DFT results

CH4 on α-quartz SiO2(10-10) bearing 7.6 vicinal silanols per nm², molecular adsorption, coverage 0.76 nm⁻² / r2SCAN+rVV10 / shortest nonbonded distance from adsorbate C to surface H: 2.86 Å / largest change in C-H bond length on adsorption: 0.001 Å